DFT results

[DFT (r2SCAN)] C₃Si₄Sn₃ in R3m, #160, +1% equibiaxial strain in (0001): strain normal to the (0001) plane = -0.447 %
[DFT (r2SCAN)] 312 MAX phase C₂GeTi₃, -0.8% equibiaxial strain in (0001): strain normal to the (0001) plane = 0.434 %
[DFT (r2SCAN)] Ga₂Ir₂MgY in P3̄m1, #164, -1% equibiaxial strain in (0001): strain normal to the (0001) plane = 0.813 %
[DFT (r2SCAN)] Cd₂SSe in R3m, #160, -3% equibiaxial strain in (0001): strain normal to the (0001) plane = 2.728 %
[DFT (r2SCAN)] In4GaPAs4 in R3m, +3% biaxial strain in the (0001) plane: strain normal to the (0001) plane = -1.587 %
[hybrid DFT (HSE06)] delafossite CuLaO₂ in R3̄m, #166, +1.2% equibiaxial strain in (0001): strain normal to the (0001) plane = -0.856 %
[DFT (r2SCAN)] Cd2Fe3Si in R-3m, +0.8% biaxial strain in the (0001) plane: strain normal to the (0001) plane = -0.504 %
[DFT (PBEsol)] Ga₂InN₄Sc in R3̄m, #166, +2.4% equibiaxial strain in (0001): strain normal to the (0001) plane = -1.121 %